Calculated properties

According to PBEsol (partly with r²SCAN force constants) + T-matrix and Boltzmann transport, Ga_{C} in zinc-blende CSi (q = +1, S = 2/2, without phonon–carrier scattering, n_def = 1×10²⁰ cm⁻³) (remark: the same calculation in r2SCAN missed its lab check on dopants that give free carriers; leaves out scattering by the defect's spin or reorientation; may not be converged in the phonon mesh; rough, as its electronic state depends on the k-points; sensitive to a small gap between the defect's levels) has a lattice thermal conductivity κL at 300 K in the mass-only approximation for defect scattering of 226 W/(m·K). According to HSE06 (partly with r²SCAN force constants) + T-matrix and Boltzmann transport, Mg_{Zn} in GaInO4Zn (R3m) (ordered cell, neutral defect density 1e20 cm⁻³) (remark: the same calculation in r2SCAN missed its lab check; the real, disordered material conducts heat much less well) has a lattice contribution to the thermal conductivity in the c direction at 300 K of 17.3 W/(m·K). At the PBEsol (partly with r²SCAN force constants) + T-matrix and Boltzmann transport level, Sn_{Te} in zinc-blende TeZn (q = -2, without phonon-carrier scattering) (remark: the same calculation in r2SCAN missed its lab check on dopants that give free carriers; the defect's scattering is probably a little low; the change in the bonds probably reaches beyond the atoms calculated) shows a κ_lat(300 K) at a defect concentration of 1×10¹⁷ cm⁻³ of 21.6 W/(m·K), a κL at 300 K with 1 × 10¹⁸ defects/cm³ of 21.5 W/(m·K), a lattice thermal conductivity κl (300 K, 1e19 defects/cm³) of 20.4 W/(m·K), a κL at 300 K with 1 × 10²⁰ defects/cm³ of 14.9 W/(m·K) and a phononic thermal conductivity at 300 K with 1 × 10²¹ defects per cubic centimetre of 6.38 W/(m·K). According to HSE06 (partly with r²SCAN force constants) + T-matrix and Boltzmann transport, Ni_{i} in c-In2O3 (q = +2, S = 2/2, without phonon–carrier scattering, n_def = 1×10²⁰ cm⁻³) (remark: the same calculation in r2SCAN missed its lab check on dopants that give free carriers; the defect's scattering is probably a little low; leaves out scattering by the defect's spin or reorientation) has a κL (300 K, massless defect, IFC perturbation only) of 11.1 W/(m·K). According to HSE06 (partly with r²SCAN force constants) + T-matrix and Boltzmann transport, Fe_{i} in monoclinic Ga2O3 (charge state +3, 5 unpaired electrons, without free-carrier scattering, Nd = 1e20 cm⁻³, lattice axes ordered b < c < a) (remark: the same calculation in r2SCAN missed its lab check on dopants that give free carriers; the defect's scattering is probably a little low; leaves out scattering by the defect's spin or reorientation; rough, as a distortion around the defect is nearly unstable) has a lattice contribution to the thermal conductivity parallel to a at 300 K of 8.40 W/(m·K), a lattice thermal conductivity along the b axis at 300 K of 12.3 W/(m·K) and a κph (⊥ ab, T = 300 K) of 11.2 W/(m·K). According to r²SCAN + T-matrix and Boltzmann transport, As_{Hf} in baddeleyite-type HfO2 (charge state +1, free-carrier scattering neglected, defect concentration 1 × 10²⁰ cm⁻³, directionally averaged) (remark: this method missed its lab check on dopants that give free carriers; the host's anharmonic force constants fit less well than usual) has a lattice thermal conductivity κL at 300 K in the mass-only approximation for defect scattering of 12.5 W/(m·K). According to r²SCAN + T-matrix and Boltzmann transport, Se on N's site in β-Si3N4 (P63/m) (2c (on the threefold axis) N site, charge -1, no free-carrier scattering, 1e20 defects/cm³, averaged over directions) (remark: this method missed its lab check on dopants that give free carriers; the defect's scattering is probably a little low; may not be converged in the phonon mesh; this method makes the pure crystal's conductivity far too high) has a phonon thermal conductivity kph at 300 K for a Casimir length of 20 nm of 16.0 W/(m·K), a phonon thermal conductivity kph at 300 K for a Casimir length of 100 nm of 28.3 W/(m·K) and a phonon thermal conductivity kph at 300 K for a Casimir length of 1000 nm of 45.6 W/(m·K). According to r²SCAN + T-matrix and Boltzmann transport, Ni_{B} in c-AsB (q = +1, without phonon-carrier scattering) (remark: this method missed its lab check on dopants that give free carriers; rough, as it's largely extrapolated to long waves; rough, as its electronic state depends on the k-points) has a phononic thermal conductivity at 300 K with 1 × 10²¹ defects per cubic centimetre of 24.0 W/(m·K). According to HSE06 (partly with r²SCAN force constants) + T-matrix and Boltzmann transport, Ta_{Ga} in zinc-blende AsGa (F-43m) (charge state +1, 1 unpaired electron, free-carrier scattering neglected, defect concentration 1 × 10²⁰ cm⁻³) (remark: the same calculation in r2SCAN missed its lab check on dopants that give free carriers; the defect's scattering is probably a little low; leaves out scattering by the defect's spin or reorientation; from a small supercell, whose images affect the defect strongly; rough, as its distortion may be an artifact of one k-point; the force constants are rough) has a phonon thermal conductivity kph at 300 K for a Casimir length of 20 nm of 5.34 W/(m·K), a phonon thermal conductivity kph at 300 K for a Casimir length of 100 nm of 9.80 W/(m·K) and a phonon thermal conductivity kph at 300 K for a Casimir length of 1000 nm of 15.6 W/(m·K).